At the ωB97M-V/SMD//B3LYP-D4 level, the third transition state for NH3-assisted hydrolysis of the Si–N bond in the silicon nitride cluster model Si(NHSiH3)2F-NHSiH3 in aqueous solution (3 further explicit waters, etchant at 1 mol/L, associative path; at this point: Si-N breaks) shows a Si-N Wiberg bond order (bond to the leaving group) of 0.15, a q_IAO(central Si) of 1.84 e and a q_IAO(leaving N) of -0.99 e. At the ωB97M-V/SMD//B3LYP-D4 level, intermediate 1 for Si-N cleavage of SiF3-NH2 (Si3N4 cluster model) by H3PO4 in aqueous solution (3 further explicit waters, etchant at 1 mol/L, associative path; at this point: adduct) shows a Si-N Wiberg bond order (bond to the leaving group) of 0.79, a q_IAO(central Si) of 1.97 e, a q_IAO(leaving N) of -1.02 e and a Wiberg bond index of the newly formed Si–O bond of 0.59. According to ωB97M-V/SMD//B3LYP-D4, the first transition state in the aqueous cleavage of the Si-N bond of Si(NHSiH3)(NH2)2-NHSiH3 (a cluster model of silicon nitride) by HF with H3O⁺ (3 further explicit waters, etchant at 1 mol/L, its parts already together, associative path; at this point: Si-F forms) has a Si-N Wiberg bond order (bond to the leaving group) of 0.83, a q_IAO(central Si) of 1.78 e, a q_IAO(leaving N) of -1.19 e and a Wiberg bond order of the Si–F bond being formed of 0.11. According to ωB97M-V/SMD//B3LYP-D4, the first TS of Si-N bond scission by the HF2⁻ ion in aqueous solution (Si(NH2)(OH)2-NH2 cluster model of silicon nitride) (3 further explicit waters, etchant at 1 mol/L, associative path; at this point: Si-F forms) has a Si-N Wiberg bond order (bond to the leaving group) of 0.83, a q_IAO(central Si) of 1.87 e, a q_IAO(leaving N) of -1.02 e and a Wiberg bond order of the Si–F bond being formed of 0.14. According to ωB97M-V/SMD//B3LYP-D4, the fifth intermediate in the aqueous cleavage of the Si-N bond of Si(NH2)3-N(SiH3)2 (a cluster model of silicon nitride) by HF with H3O⁺ (3 further explicit waters, etchant at 1 mol/L, its parts already together, associative path; at this point: adduct) has a Si-N Wiberg bond order (bond to the leaving group) of 0.43, a q_IAO(central Si) of 1.76 e and a q_IAO(leaving N) of -1.08 e. According to ωB97M-V/SMD//B3LYP-D4, the intermediate in the aqueous cleavage of the Si-N bond of Si(NH2)2(OH)-NHSiH3 (a cluster model of silicon nitride) by OH⁻ (no further explicit waters, etchant at 1 mol/L, associative path; at this point: adduct) has a Si-N Wiberg bond order (bond to the leaving group) of 0.67, a q_IAO(central Si) of 1.73 e and a q_IAO(leaving N) of -1.19 e. At the ωB97M-V/SMD//B3LYP-D4 level, the fifth intermediate in the aqueous cleavage of the Si-N bond of Si(NH2)2(OH)-NHSiH3 (a cluster model of silicon nitride) by two HF (3 further explicit waters, etchant at 1 mol/L, its parts already together, associative path; at this point: adduct) shows a Si-N Wiberg bond order (bond to the leaving group) of 0.42, a q_IAO(central Si) of 1.83 e and a q_IAO(leaving N) of -0.94 e. According to ωB97M-V/SMD//B3LYP-D4, the second intermediate in the aqueous cleavage of the Si-N bond of Si(OH)3-NH2 (a cluster model of silicon nitride) by water (helped by H2SO4) (3 further explicit waters, etchant at 1 mol/L, its parts already together, associative path; at this point: adduct) has a Si-N Wiberg bond order (bond to the leaving group) of 0.42, a q_IAO(central Si) of 1.87 e and a q_IAO(leaving N) of -0.77 e.